Lu2 S1 Te1 (space group R3m)
functional: HSE06
remark: without LO-TO splitting
top optical phonon: 302 cm⁻¹

Ba1 Ca1 O3 Pt1 (space group C2/m)
functional: LDA
remark: doubtful: it includes the strain energy of another functional's geometry
energy of formation: -2.38 eV per atom